Calculated properties

- gas-phase reaction IrCp(CO)(NCMe) → IrCp(NCMe) + CO, NCMe: acetonitrile: PBE0-D3(BJ) Ir-C distance to the leaving ligand in the reactant 1.819 Å, total Wiberg-Mayer bond order to the leaving ligand 1.28, relaxed force constant of the bond that breaks 468 N/m, Bader charge on the leaving ligand in the reactant -0.27 e, electronic dissociation energy to unrelaxed fragments 322 kJ/mol
- gas-phase reaction IrCp(CO)(SMe2) → IrCp(SMe2) + CO: PBE0-D3(BJ) Ir-C distance to the leaving ligand in the reactant 1.809 Å, total Wiberg-Mayer bond order to the leaving ligand 1.33, relaxed force constant of the bond that breaks 494 N/m, Bader charge on the leaving ligand in the reactant -0.31 e, electronic dissociation energy to unrelaxed fragments 367 kJ/mol
- gas-phase reaction Ir(C5Me5)(C2H4)2 → Ir(C5Me5)(C2H4) + C2H4: PBE0-D3(BJ) Ir-C distance to the leaving ligand in the reactant 2.106 Å, total Wiberg-Mayer bond order to the leaving ligand 1.14, Bader charge on the leaving ligand in the reactant -0.23 e, electronic dissociation energy to unrelaxed fragments 347 kJ/mol
- gas-phase reaction Ir(CO)3(NO) → Ir(CO)2(NO) + CO: PBE0-D3(BJ) Ir-C distance to the leaving ligand in the reactant 1.926 Å, total Wiberg-Mayer bond order to the leaving ligand 0.76, relaxed force constant of the bond that breaks 281 N/m, Bader charge on the leaving ligand in the reactant -0.12 e, electronic dissociation energy to unrelaxed fragments 193 kJ/mol
- gas-phase reaction Ir(acac)(CO)2 → Ir(acac)(CO) + CO, acac: acetylacetonato: PBE0-D3(BJ) Ir-C distance to the leaving ligand in the reactant 1.832 Å, total Wiberg-Mayer bond order to the leaving ligand 1.16, relaxed force constant of the bond that breaks 454 N/m, Bader charge on the leaving ligand in the reactant -0.13 e, electronic dissociation energy to unrelaxed fragments 334 kJ/mol
- gas-phase reaction Ir(allyl)(CO)3 → Ir(allyl)(CO)2 + CO: PBE0-D3(BJ) Ir-C distance to the leaving ligand in the reactant 1.936 Å, total Wiberg-Mayer bond order to the leaving ligand 0.74, relaxed force constant of the bond that breaks 267 N/m, Bader charge on the leaving ligand in the reactant -0.14 e, electronic dissociation energy to unrelaxed fragments 167 kJ/mol
- gas-phase reaction IrCp(vtms)(CO) → IrCp(vtms) + CO, vtms: vinyltrimethylsilane: PBE0-D3(BJ) Ir-C distance to the leaving ligand in the reactant 1.818 Å, total Wiberg-Mayer bond order to the leaving ligand 1.21, relaxed force constant of the bond that breaks 457 N/m, Bader charge on the leaving ligand in the reactant -0.21 e, electronic dissociation energy to unrelaxed fragments 340 kJ/mol
- gas-phase reaction IrCp(CO)(py) → IrCp(py) + CO, py: pyridine: PBE0-D3(BJ) Ir-C distance to the leaving ligand in the reactant 1.810 Å, total Wiberg-Mayer bond order to the leaving ligand 1.33, relaxed force constant of the bond that breaks 479 N/m, Bader charge on the leaving ligand in the reactant -0.30 e, electronic dissociation energy to unrelaxed fragments 355 kJ/mol
- gas-phase reaction IrCp(CO)(PMe3) → IrCp(PMe3) + CO: PBE0-D3(BJ) Ir-C distance to the leaving ligand in the reactant 1.814 Å, total Wiberg-Mayer bond order to the leaving ligand 1.29, relaxed force constant of the bond that breaks 491 N/m, Bader charge on the leaving ligand in the reactant -0.30 e, electronic dissociation energy to unrelaxed fragments 352 kJ/mol